Computed values

O substituting for N in Ca2CoNiN2 in P42/mnm (1 in 8) was studied in r²SCAN+rVV10 (remark: doubtful: it includes the strain energy of another functional's geometry), where its substitutional energy equals -2.46 eV.
Co substituting for Ni (site 1 of 2) in Hf2TiPd2Ni2Sb4 in P1 (1 in 6) was studied in HSE06, where its substitutional energy equals 0.94 eV.
Within r2SCAN, Ta substituting for Nb (site 1 of 2) in Hf2ZrNb2S10 in P3m1 (1 in 6) (remark: doubtful: it includes the strain energy of another functional's geometry) is found to have a substitutional energy of -0.04 eV.
Ge_Al in TiCu2Al in #225 (1 in every 8 substituted) was studied in PET-OMAD-S (machine-learned potential), where its substitutional energy equals 0.68 eV.